| Formula | System | Method | Remark | Result |
|---|---|---|---|---|
| SiH2I/IrSi(011) (b < a < c setting, Si-terminated) with 8.9 Cl/nm² preadsorbed | 1.57 nm² cell | RPBE//rev-vdW-DF2 | the same calculation in rev-vdW-DF2 missed its lab check on clean surfaces | formation energy relative to SiH4(g), HI(g) and H2(g) -0.46 eV |
| O interstitial in amorphous In-Ga-O (In:Ga = 1:5) | - | HSE06 (relaxed in HSE06) | a learned potential made the glass; not checked against measurements; a lower hop is often missed | standard deviation over sites of the lowest single-hop barrier (charge -2, the spare oxide ion moves on) 0.29 eV |
| F-43m phase of GaSb with Te-for-Sb substitution at 6.25% of the Sb positions (doping level 1.1×10²¹ cm⁻³) | periodic array of neutral dopants, at the undoped r2SCAN+rVV10 lattice, no spin-orbit coupling | TASK on r2SCAN geometries | the same calculation in HSE06 missed its lab check | calculated bandgap shift upon doping, measured between the host-like band edges -0.028 eV |
| bare Ir(111) | band of the umbrella of CH3 bonded to C (one mode per cell) at the reacting site after the step Ru(EtCp)2 → C14H17Ru* + H* (Ru(EtCp)2 dissociates at a C-H bond of an ethyl's CH3), 1.0 nm² cell | PBEsol | such values missed their lab check in r2SCAN+rVV10; the product may have lower forms | harmonic frequency 1324 1/cm |